First-principles data

At the r2SCAN level, Ta3V2Ge3 (P63/mcm) shows a bulk resistivity times mean free path along the axis where the product is largest of 30.9 ×10⁻¹⁶ Ω m².
According to r2SCAN, AlPt6Mn5 (Cmmm) has a bulk resistivity times mean free path along the axis where the product is largest of 25.3 ×10⁻¹⁶ Ω m².
According to r2SCAN, AgY2Ge2 (C2/m) has a bulk resistivity times mean free path along the axis where the product is largest of 38.8 ×10⁻¹⁶ Ω m² and a transport spin polarisation of 18 %.
According to r2SCAN, PtTc3 (P6_3/mmc) has a bulk resistivity times mean free path along the axis where the product is largest of 14.8 ×10⁻¹⁶ Ω m².
According to r2SCAN, Mo2Sc5C7 (Cmmm) has a bulk resistivity times mean free path along the axis where the product is largest of 101 ×10⁻¹⁶ Ω m².
At the r2SCAN level, YAgPb (P-62m) shows a bulk resistivity times mean free path along the axis where the product is largest of 153 ×10⁻¹⁶ Ω m².
According to r2SCAN, Pd2PtAg (Cmmm) has a bulk resistivity times mean free path along the axis where the product is largest of 8.27 ×10⁻¹⁶ Ω m².
According to r2SCAN, NbCrGe (Pnma) has a bulk resistivity times mean free path along the axis where the product is largest of 62.4 ×10⁻¹⁶ Ω m².
At the r2SCAN level, RuFe4Ta5 (P4/mmm) shows a bulk resistivity times mean free path along the axis where the product is largest of 20.0 ×10⁻¹⁶ Ω m² and a transport spin polarisation of 54 %.
According to r2SCAN, SrGe2 (P63mc) has a bulk resistivity times mean free path along the axis where the product is largest of 203 ×10⁻¹⁶ Ω m².
At the r2SCAN level, Pt3B2 (R-3c) shows a bulk resistivity times mean free path along the axis where the product is largest of 20.8 ×10⁻¹⁶ Ω m².
At the r2SCAN level, Au3PtIr2La6 (C2/m) shows a bulk resistivity times mean free path along the axis where the product is largest of 23.8 ×10⁻¹⁶ Ω m².